Q: What does rev-vdW-DF2 give for breakdown of CH$_3$C(O)$_2$CHC(CH$_3$)O already adsorbed on molybdenum (321) into CH$_3$C(CH)O* and CH$_3$C(O)O* (remark: this method missed its lab check)?
A: The activation energy from the adsorbed reactant is 0.46 eV.